Crystal; Space group; Method; Remark; Magnetic moment [μB per atom]
LiSrAs; P-62m; r²SCAN+rVV10; -; 0.00
CsTiBr3; P63/mmc; r²SCAN+rVV10; -; 0.00
Cs2CoPdF6; Fm-3m; r²SCAN+U; -; 0.10
YbMg4Te5; I-4; r²SCAN+rVV10; -; 0.00
hexagonal Co2P; -; DFT-PBE; -; 0.36
Co9H; Immm; DFT-r2SCAN; -; 1.64
NdPt2Al; R-3m; DFT-PBE; 4f moments left out; 0.00
Ag2PdF6; P-31m; DFT-r2SCAN; -; 0.00
V6PtSi; Pm-3; DFT-r2SCAN; -; 0.00
Na2ZnGeO4; Pc; DFT-HSE06; -; 0.00
MnO2; P21/c; DFT-r2SCAN; -; 0.00
RaAc2S4; I-42d; DFT-r2SCAN; -; 0.00
AuS2I; P-1; r²SCAN+D4; -; 0.00
K2Pd3S4; Fmmm; DFT-HSE06; -; 0.00
SrHBr; P63/mmc; DFT-PBE; -; 0.00
theta-CuGa2; -; DFT-r2SCAN; -; 0.00